Calculated properties

According to r2SCAN meta-GGA, an O atom (bonded to 1 In, 1 Ga and 1 Zn at 1.84 to 2.13 Å) (the higher in coupling of 2 such) in InGaZnO4 in the amorphous state (defect-free, melt-quenched sample 5) (remark: such values missed their lab check; a learned potential made the glass) has a quadrupole coupling C_Q of ¹⁷O of 3.95 MHz and a field-gradient asymmetry η of 0.55.